Computed values

clean Mo(110), band of the symmetric Mo-O stretch of O bonded to C and two Mo (2 modes per cell) at the reacting site after the step Ru(dmbd)(CO)3 → Ru(dmbd)(CO)2* + CO* (dmbd = 2,3-dimethylbutadiene), in-plane cell area of 1.1 nm²; r2SCAN+rVV10 (remark: such values missed their lab check in r2SCAN+rVV10; the product may have lower forms); ν̃_harm of the band's lowest-wavenumber component: 352 cm⁻¹; position of the band's highest-lying mode in the harmonic approximation: 371 cm⁻¹
gaseous LaCp2(SH), name: bis(cyclopentadienyl)(sulfanyl)lanthanum; B2GP-PLYP-D3(BJ)//ωB97X-D3(BJ) (remark: not checked against measurements); vertical ionization energy: 8.39 eV; first adiabatic ionization energy: 7.68 eV; electron affinity (vertical): 0.48 eV; AEA: 0.60 eV; anion VDE: 0.62 eV
β-Si₃N₄(10-10) slab with 6.8 HBr adsorbed per nm² of its initially bare face, surface area of 1.32 nm² per cell; r2SCAN+rVV10 (remark: a rebuilt layer, which a real surface needn't reach); ⟨q_Bader⟩, added H, CN_N = 1: 0.41 e; mean length of the H-N bonds formed by added H with N coordination number 1: 1.014 angstrom
amorphous GeSe2, one N2 molecule, at one cell's bottleneck, in a ring of 10 Ge and 10 Se atoms, centred 2.47 Å from the nearest atom of the undisturbed glass, closest contact N to Se 2.96 Å; r2SCAN+rVV10 (remark: a learned potential made the glass; the top is approximate, as no saddle converged); hop length d over the migration barrier: 6.4 angstrom; largest net host-atom displacement for the hop across the barrier: 0.3 angstrom; barrier height of that single hop above the higher of its two minima, at coarser numerical settings: 0.58 eV; hopping barrier for that one jump from its deeper minimum, using coarser settings: 0.65 eV
hexagonal silicon carbide (P6₃mc, No. 186), beryllium on the silicon sublattice at the Si core of a basal 30° Shockley partial, 4H polytype, Burgers vector 1/3⟨1-100⟩, line along ⟨11-20⟩, glide plane (0001), core structure: glide set, with its core atoms paired along the line, one defect per 12.3 Å of line; DFT (r2SCAN); nearest-neighbor distance of Be at the dislocation core, charge state 0: 1.76 angstrom; Löwdin charge on Be at the dislocation core in charge state 0: 1.49 e; separation between the most favourable binding site and the centre of the dislocation core in charge state 0: 0.5 angstrom; excess Voronoi cell volume in the defect-free core at its preferred segregation site (charge state 0): 11.6 %
added Au atom in a-Ru₈₀P₂₀, starting positions at the largest voids, after relaxation, mean over sites; DFT (r2SCAN) (remark: a learned potential made the glass); atoms-in-molecules (AIM) charge on Au at the saddle of the easiest diffusion jump: -0.33 e; volume of the Bader basin of Au at the easiest hop's saddle: 17.7 Å3; Au magnetic moment at the saddle point of the easiest hop: 0 Bohr magnetons; distance from Au to its nearest atom at the easiest hop's saddle: 2.45 angstrom
amorphous multicomponent oxide with In, Ga and Zn cations in a mole ratio of 4:1:1, In atom (with a share of the trapped electrons; neighbours O at 2.09, 2.18, 2.19 and 2.43 Å; nearest metal Zn at 2.64 Å; 1.78 Å from the defect) at an O vacancy with one H 3.6 Å away (charge -1; as H on metal; the missing O was bonded to 2 In, 1 Ga and 1 Zn; the metals nearest to the vacant site are Zn at 1.8 Å, In at 1.8 Å, Zn at 2.5 Å, In at 2.7 Å and In at 3.5 Å); LAK ΔSCF on r2SCAN geometries (remark: not checked against measurements; a learned potential made the glass; it may ionize in a larger cell; metals trap two of the electrons, and in HSE06 such forms are almost never as stable as charge +1; without the cell's charged background, about 0.2 eV higher per unit of positive charge); core-electron binding energy shift ΔCEBE of In 3d from the In mean in the defect-free film: -0.53 eV
one Sr atom on free-standing graphene with a six-atom hole (one ring) whose 6 rim atoms each carry one F, where it lands; r2SCAN+rVV10 (remark: the spin state depends on the k-mesh); Hirshfeld moment on Sr: 0.00 Bohr magnetons; net spin moment: 0.0 Bohr magnetons
lateral S transport along the coincidence interface of the (111) face of Ir with the Si-terminated (111) face of 3C-SiC, 4:3 surface unit cells, twist angle 30°, in-plane strain in SiC of 1.9% and 1.9%; DFT (r2SCAN) (remark: this method missed its lab check; an idealized interface); ΔE_sub of S relative to the most stable S state there: 0.00 eV; excess energy of the S_Ir–V_Ir defect complex over the most favorable S state there: 0.37 eV; relative energy of the S interstitial or interstitialcy, referenced to the most stable S state there: 1.52 eV
a-InZnO (In:Zn = 1:2), Zn atom (bonded to 4 O and 1 H; to 4 O without the defect; 1.69 Å from the defect) at interstitial H (charge -1; as H on metal; nearest metals Zn at 1.6 Å, Zn at 1.7 Å, Zn at 3.2 Å, Zn at 3.2 Å and Zn at 3.2 Å); DFT (r2SCAN) (remark: such values missed their lab check; a learned potential made the glass; usually not the lowest form at this charge); ⁶⁷Zn quadrupolar coupling constant C_Q: -17.0 MHz; asymmetry η_Q of the quadrupole coupling tensor: 0.79
reaction AlCpI2* → AlCpI* + I* on Al/Cu-terminated θ-CuAl2(101); RPBE//rev-vdW-DF2 (remark: the top lies below the separated reactants or products); reaction barrier measured from the adsorbed reactant: -0.01 eV; apparent activation energy relative to the gas-phase reactant: -0.61 eV
an O vacancy holding one H in amorphous In-Al-Zn oxide (In:Al:Zn = 3:1:2); DD-PBE0 (remark: a learned potential made the glass; not checked against measurements; some of its traps are shallow in r2SCAN, and may ionise in a larger cell; at some sites another trap is over 1 eV lower); transition energy E(+1/-1), standard deviation over sites: 0.16 eV; spread (1σ) of the +1/-1 defect transition level over sites, once any downhill hop has occurred in each charge state: 0.22 eV